Simulation summary

[r2SCAN+rVV10] AuI7 [P-1, triclinic]: conduction-band effective mass = 1.20 mₑ
[r2SCAN+rVV10] C12H10CdN2O4 [I4_122, tetragonal]: conduction-band effective mass = 2.20 mₑ
[r2SCAN+rVV10] C5H11NO5 [Cc, monoclinic]: conduction-band effective mass = 7.60 mₑ
[r2SCAN+rVV10] K2BeGeSe4 [I-4, tetragonal]: conduction-band effective mass = 2.30 mₑ
[r2SCAN+rVV10] FrSeO2Cl [P2_1/m, monoclinic]: conduction-band effective mass = 0.67 mₑ
[r²SCAN] Y3ScC2S2 [P3m1, trigonal]: conduction-band effective mass = 0.30 mₑ
[r²SCAN] KNp3O9 [Pm, monoclinic]: conduction-band effective mass = 2.00 mₑ
[r2SCAN+rVV10] ordered InI0.2Br0.8 [C2/m, monoclinic]: conduction-band effective mass = 0.36 mₑ
[r2SCAN+U+rVV10] Cs2MnCl4F2 [I4/mmm, tetragonal]: conduction-band effective mass = 5.00 mₑ
[r²SCAN] Cs2Na2B10O17 [C2/c]: conduction-band effective mass = 0.64 mₑ
[r2SCAN+rVV10] Tl2AuCl4 [P4/mmm, tetragonal]: conduction-band effective mass = 8.30 mₑ
[r²SCAN] Sr2Bi2O2Se3 [C2/m, monoclinic]: conduction-band effective mass = 0.37 mₑ